ωB97M-V/SMD//B3LYP-D4 with no outer waters gives [PO₂(OH)₂]⁻ in aqueous solution (tetrahedral configuration, multiplicity 1) an intrinsic atomic orbital charge on P of 2.22 e, a mean intrinsic atomic orbital charge per hydroxide ligand of -0.46 e, a mean intrinsic atomic orbital charge per oxo ligand of -1.15 e and an intrinsic atomic orbital charge on the most positive H of 0.425 e.